{"compound": "monoclinic MnSn4Te2Se3", "space_group": "Cm", "method": "r2SCAN", "volume per atom [Å^3/atom]": 28.3}
{"compound": "orthorhombic GdPd2Si (gadolinium palladium silicide)", "space_group": "Pnma", "method": "PBEsol", "volume per atom [Å^3/atom]": 17.3}
{"compound": "rhombohedral Ta8Co3NiAl12 intermetallic", "space_group": "R-3m", "method": "PBEsol", "volume per atom [Å^3/atom]": 14.4}
{"compound": "GeSi3C3Sn", "space_group": "Amm2", "method": "r²SCAN+SOC", "volume per atom [Å^3/atom]": 14.0}